[PET-OMAD-S (machine-learned potential)] La2Rh2Bi (space group P4/mbm): E_form = -0.79 eV per atom
[MACE-MPA-0 (machine-learned potential)] Ac4O4BrCl3 (space group I4mm): E_form = -3.28 eV per atom
[SOGGA] MgZn3In4As4Se4 (space group R3m): E_form = -0.40 eV per atom
[r2SCAN] HfPd2Cu (space group Pmmn): E_form = -0.63 eV per atom
[PBEsol] anti-K2NiF4-type K4OBr2: E_form = -1.53 eV per atom
[SevenNet-l3i5 (machine-learned potential)] Ti3Mo3Ge2Si (space group P-62m): E_form = -0.62 eV per atom
[PBEsol] CsRbNbVN4 (space group F-43m): E_form = -0.86 eV per atom
[PET-MAD-S 1.6 (machine-learned potential)] Mg3ZnAg2F10 (space group Cm): E_form = -2.92 eV per atom
[PET-OMAD-S (machine-learned potential)] La3Ag2Al7 (space group R-3m): E_form = -0.41 eV per atom
[r2SCAN] TaW6 (space group R-3): E_form = -0.05 eV per atom
[MACE-MPA-0 (machine-learned potential)] Mn2Zr2CGe2 (space group I4/mmm): E_form = -0.60 eV per atom
[r2SCAN] CaPd2PAs (space group I4mm): E_form = -0.86 eV per atom
[PBEsol] Ru2CuO6 (space group P42/mnm): E_form = -0.95 eV per atom
[WC] Au3Cu2In (space group Cmmm) (remark: doubtful: it includes the strain energy of another functional's geometry): E_form = -0.07 eV per atom
[HSE06] ordered Mo0.5W0.5Pt2 (space group Pmmn) (remark: doubtful: it includes the strain energy of another functional's geometry): E_form = -0.41 eV per atom
[PET-OMat-S (machine-learned potential)] Sc4Ni4GaSi3 (space group P2/m): E_form = -0.72 eV per atom
[PBEsol] SbVO4 (space group Cmc21): E_form = -1.94 eV per atom
[HSE06] HfTiInN (space group P-3m1) (remark: doubtful: it includes the strain energy of another functional's geometry): E_form = -1.10 eV per atom
[BEEF-vdW] Ru4CuAl5 (space group P4/mmm) (remark: doubtful: it includes the strain energy of another functional's geometry): E_form = -0.61 eV per atom
[LDA] Ba2H3I (space group P-3m1) (remark: doubtful: it includes the strain energy of another functional's geometry): E_form = -1.23 eV per atom
[HSE06] ScAu3 (space group Pmmn) (remark: doubtful: it includes the strain energy of another functional's geometry): E_form = -0.67 eV per atom
[r2SCAN+rVV10] ScGaAl (space group Pnma) (remark: doubtful: it includes the strain energy of another functional's geometry): E_form = -0.61 eV per atom
[MACE-MPA-0 (machine-learned potential)] BaIn2Ir4Sn4 (space group I-42m): E_form = -0.37 eV per atom
[r2SCAN] Sr2PbGe2 (space group Cmmm): E_form = -0.64 eV per atom
[r2SCAN+rVV10] Ni2AgCu5 (space group Pmm2) (remark: doubtful: it includes the strain energy of another functional's geometry): E_form = 0.10 eV per atom
[HSE06] sillimanite (Al2SiO5): E_form = -3.06 eV per atom [experiment: formation enthalpy = -2586.7 kJ/mol (sillimanite, 298 K)]
[HSE06] Zr3NbCu2 (space group P4/mmm) (remark: doubtful: it includes the strain energy of another functional's geometry): E_form = 0.01 eV per atom
[MACE-MPA-0 (machine-learned potential)] ScIn3AlN5 (space group Imm2): E_form = -0.55 eV per atom
[N12] SrPbTe2 (space group P-31m): E_form = -0.88 eV per atom
[SCAN+rVV10] Ti5C4N (space group Immm) (remark: doubtful: it includes the strain energy of another functional's geometry): E_form = -1.27 eV per atom
[HSE06] Ti2Rh3Cu (space group P-3m1) (remark: doubtful: it includes the strain energy of another functional's geometry): E_form = -0.87 eV per atom
[PBEsol] IrZnIn2 (space group P63/mmc): E_form = -0.15 eV per atom